Simulation summary

Task: estimate the HSE06+D3 result for NaScSe₂ [R3̄m].
Answer: calculated least direct gap 3.04 eV, density 4.35 g/cm³ and energy above competing phases -160 meV/atom

Task: estimate the DFT (r2SCAN) result for Na₂TiN₂ [C2/c].
Answer: calculated least direct gap 2.30 eV

Task: estimate the vdW-DF-cx result for Li₂PdF₄ [P1̄].
Answer: calculated least direct gap 1.66 eV

Task: estimate the hybrid DFT (HSE06) result for InSnSbO6 [P312].
Answer: calculated least direct gap 3.21 eV, density 6.84 g/cm³ and energy above competing phases 51 meV/atom

Task: estimate the hybrid DFT (HSE06) result for TiNF [Pmmn].
Answer: calculated least direct gap 1.71 eV

Q: What does hybrid DFT (HSE06) give for rorisite (CaClF) [P4/nmm]?
A: The calculated least direct gap is 7.29 eV.

Q: What does hybrid DFT (HSE06) give for Ca₅Ti₂As₆ [Pbam]?
A: The calculated least direct gap is 1.41 eV.

Task: estimate the hybrid DFT (HSE06) result for TlCuHfSe₃ [Cmcm].
Answer: calculated least direct gap 1.29 eV